Computed values

Within r2SCAN, MnNi4Zn3 in R-3m is found to have a m(Mn) of 3.66 μ_B.
Within HSE06, RaCa2As2 in P-3m1 is found to have a theoretical Eg^dir of 2.19 eV, a theoretical band gap with SOC of 2.03 eV and a theoretical minimum direct band gap with spin-orbit coupling of 2.17 eV.
Within r2SCAN, Mn4GaSiC2 in P-6m2 is found to have an elastic shear modulus of 85.4 GPa, a Young's modulus (Y) of 221 GPa, a transverse contraction ratio of 0.29, a crystal density of 6.54 g/cm³, a bulk modulus B of 177 GPa and a universal anisotropy of 0.05.
Pr3NiGa10 in Pmmm was studied in r2SCAN, where its mean net atomic charge of Pr from Bader analysis equals 1.44 e, its mean net atomic charge of Ni from Bader analysis equals -0.57 e and its mean net atomic charge of Ga from Bader analysis equals -0.38 e.